First-principles data

- amorphous form of InGaZnO4, Zn atom (bonded to 4 O; 3.55 Å from the defect) at an O vacancy holding one H (charge -1; as H on metal; the missing O was bonded to 2 Ga and 1 Zn; nearest metals In at 2.0 Å, In at 2.1 Å, In at 2.4 Å, Ga at 2.8 Å and Ga at 3.5 Å): r2SCAN meta-GGA (remark: not checked against measurements; a learned potential made the glass; it may ionize in a larger cell; metals trap two of the electrons, and in HSE06 such forms are almost never as stable as charge +1; without the cell's charged background, about 0.2 eV higher per unit of positive charge; with the core hole its sign may differ) initial-state Zn 1s binding-energy shift (relative to its element's mean in the defect-free film) 0.40 eV, initial-state Zn 1s binding-energy shift (relative to the same atom without the defect) -0.06 eV